DFT results

## SrRu2Te5 (Pca21, #29)
r²SCAN results
calculated least direct gap: 0.64 eV

## alpha-B2O3
PBE0 results
calculated least direct gap: 9.44 eV
density: 2.44 g/cm³
measured: density = 2.56 g/cm³ (B2O3-I (hexagonal))

## ZnAu2SiS4 (I-4)
r²SCAN results
calculated least direct gap: 1.10 eV

## Hg2IF (P-421m, #113)
HSE results
calculated least direct gap: 2.69 eV
calculated band gap with spin-orbit coupling: 2.57 eV

## Mg2Zn2SiN4 (Cmc21, #36)
r²SCAN results
calculated least direct gap: 1.47 eV

## Zn6Mn2As2Te5 (P42/nmc)
HSE results
calculated least direct gap: 1.73 eV
calculated band gap with spin-orbit coupling: 1.62 eV

## Bi3ScMo2O12 (C2/c, #15)
HSE results
calculated least direct gap: 4.20 eV
density: 6.79 g/cm³
energy above competing phases: -4 meV/atom

## BaInBi (P3m1)
HSE results
calculated least direct gap: 0.69 eV

## In3O5 (P-1, #2)
r²SCAN results
calculated least direct gap: 1.60 eV

## PdHf2O6 (Pca21, #29)
r²SCAN+rVV10 results
calculated least direct gap: 0.74 eV

## SrV2O5 (Cccm)
r²SCAN+U results
calculated least direct gap: 1.03 eV

## AgCuAl2S4 (I-4, #82)
HSE results
calculated least direct gap: 3.04 eV

## PON (P-1, #2), no spin
r²SCAN+rVV10 results
calculated least direct gap: 5.69 eV

## PbHg2F6 (Immm, #71)
HSE results
calculated least direct gap: 4.04 eV

## RbBC8 (P-6, #174)
HSE results
calculated least direct gap: 0.59 eV

## Cs2BiH (I4mm)
r²SCAN results
calculated least direct gap: 1.37 eV